Within r²SCAN, an excess Cu atom in non-crystalline Sc₂O₃ (q = -1 e, Fermi level in mid-gap, arithmetic mean over the global-minimum sites of the cells) (remark: not checked against measurements; a learned potential made the glass) is found to have a formation energy with μ_Cu = E(bulk Cu) of 3.42 eV and an incorporation energy relative to an isolated Cu atom of -0.48 eV.
Within r2SCAN+rVV10 on rescaled r2SCAN geometries, interstitial C in Nb [Im-3m] (most stable site, C next to 6 Nb, C taken from diamond) (remark: the same calculation in r2SCAN missed its lab check on heats of solution) is found to have an E_sol (no ZPE) of -1.06 eV.
an excess Cu atom in non-crystalline MgAl₂O₄ (q = +2 e, Fermi level in mid-gap, arithmetic mean over the global-minimum sites of the cells) was studied in r2SCAN+rVV10 on r2SCAN geometries (remark: not checked against measurements; a learned potential made the glass), where its formation energy with μ_Cu = E(bulk Cu) equals 2.60 eV and its incorporation energy relative to an isolated Cu atom equals -1.54 eV.
Ag substituting for Ti in Ti₂N [P4₂/mnm, tetragonal] was studied in PBEsol on r2SCAN geometries (remark: not checked against measurements), where its heat of solution of silver (references: bulk Ag and bulk Ti) equals 4.17 eV.